formula	case	functional	remark	result
amorphous In-Ga-Zn oxide (In:Ga:Zn = 1:3:2)	Ga atom (bonded to 4 O at 1.81 to 1.90 Å) (the lower in coupling of 2 such), defect-free, quenched sample 7	HSE06 on r²SCAN geometries	such values missed their lab check; a learned potential made the glass	⁷¹Ga C_Q 10.9 MHz
Pca21-phase HfO$_2$ in which Zr fills adjacent cation planes normal to a in turn, on 75% of the cation sites	free of stress, Zr$_{24}$Hf$_8$O$_{64}$ per cell, coherent 180° polarization switching through the tetragonal (t) phase	r²SCAN+rVV10	this method missed its lab check; real films switch at far lower fields	theoretical intrinsic coercivity from the steepest slope of the polarization-reversal path, forward 12.8 MV/cm; intrinsic switching field from the maximum slope of the energy path, backward 12.8 MV/cm
the gas-phase reaction RuCp2 + NH3 → RuCp(NH2) + CpH	-	ωB97M-V//PBE0-D3(BJ)	not checked against measurements	reaction enthalpy change, ΔH$_{rxn}$ (298 K) 300.1 kJ mol⁻¹; ΔG (298 K, 1 bar) 280 kJ mol⁻¹; ΔG (500 K, 1 bar) 266 kJ mol⁻¹; ΔG (700 K, 1 bar) 253 kJ mol⁻¹
first transition state in the aqueous cleavage of the Si-C bond of SiF3-CH3 (a cluster model of a low-k organosilicate) by NH2O⁻	3 further explicit waters, etchant at 1 mol/L, associative path; at this point: Si-O forms and H transfer	ωB97M-V/SMD//B3LYP-D4	-	Wiberg bond order between the central Si and the leaving C 0.85; net atomic charge of the silicon centre from intrinsic atomic orbitals 2.01 e; intrinsic atomic orbital (IAO) charge of the departing carbon -0.96 e; Wiberg bond index (WBI) for the incipient Si–O bond 0.06